Computed values

Compound & Symmetry & Case & Method & Computed E$_{g}$ [eV] \\
\hline
ordered Sc$_{0.6}$Ga$_{0.2}$Al$_{0.2}$N & Imm2 & (010)-oriented surface, 4.4 Å thick film & HSE06 & 2.3 \\